Computed values

r²SCAN+rVV10 and r²SCAN gives chalcopyrite cadmium tin diphosphide [I4̄2d, #122] a position of the strongest Raman peak of 299 cm⁻¹, a percent area of the most intense Raman band of 64, a scattering efficiency of the strongest Raman line of 7500 ×10⁻⁹ per cm per sr, a total Raman scattering efficiency S of 12000 ×10⁻⁹ per cm per sr and an average electronic dielectric constant of 10.62. In experiments on CdSnP2 (I-42d), the electronic permittivity is 10 (chalcopyrite).
r2SCAN gives Sr4TiRuO8 [Cmmm] a magnetic moment per atom of 0.0 μB/atom.
r2SCAN gives monoclinic O₆Sc₃Y [P2₁/m, #11] an average on-site IFC (Y) of 238 N/m, an average on-site IFC (Sc) of 256 N/m and an average on-site IFC (O) of 184 N/m.
r²SCAN+SOC gives free carriers (electrons) in orthorhombic As₂GaK₂Na [Ibam, #72] a peak τ-scaled power factor σS²/τ at room temperature of 23 ×10¹⁰ W/(m K² s), a peak τ-scaled power factor σS²/τ at 600 K of 49 ×10¹⁰ W/(m K² s) and a peak τ-scaled power factor σS²/τ at 900 K of 66 ×10¹⁰ W/(m K² s).
r2SCAN gives monoclinic BiCr₂GaS₆ [P2₁/m, #11] (at 600 kelvin) a κ_L of 3.0 W/(m·K), an isotopically pure lattice thermal conductivity of 3.1 W/(m·K), a lattice thermal conductivity κ_L for 100 nm grains of 2.4 W/(m·K), a phononic thermal diffusivity of 1.6 mm²/s, a volumetric heat capacity at constant volume of 1.95 MJ/(m³ K) and an anharmonic linewidth/frequency (heat-capacity-weighted, %) of 2.0.
r²SCAN+SOC predicts that holes in Lu2O3 [Ia-3] has a thermopower at 900 K for a doping level of 1e+18 cm⁻³ of 796 μV/K, a thermopower at 900 K for a doping level of 1e+19 cm⁻³ of 598 μV/K, a thermopower at 900 K for a doping level of 1e+20 cm⁻³ of 400 μV/K and a thermopower at 900 K for a doping level of 1e+21 cm⁻³ of 208 μV/K.
r²SCAN+U gives WMoO4 [Cmmm] (at 300 K) a force from third-order IFCs as % of that from second-order IFCs at classical thermal displacements of 14, a 4ph percentage of the scattering rate of heat-carrying modes of 4 and a percentage contribution of tunneling to thermal conductivity of 1.
r2SCAN predicts that GaSnO(BO3) [Pnma] has a clamped-ion dielectric permittivity ε(∞) of 4.12, a lattice contribution to the permittivity ε_latt of 8.23, a refraction index of 2.03, a birefringence magnitude of 0.144, a R (below E_g) of 0.115 and an electronic part of the polarisability (α_el) of 10.3 Å³ per formula unit.